DFT results

MgSiN2 (space group P3m1), at 12 GPa | HSE06@PBE | calculated electronic band gap 3.43 eV; vs observed: MgSiN2 (Pna21) at ambient pressure: band gap = 5.6 eV (X-ray emission and absorption)
orthorhombic Pd5NiGe3 (space group Amm2), under biaxial strain of -1.6% in the (001) plane | r2SCAN | calculated electronic band gap 0.00 eV
diamond (C) | HSE06@PBE | calculated electronic band gap 5.27 eV; vs observed: band gap = 5.3 eV (diamond, 0 K)
hexagonal PdPt5 (space group P-6m2) | revPBE | calculated electronic band gap 0.00 eV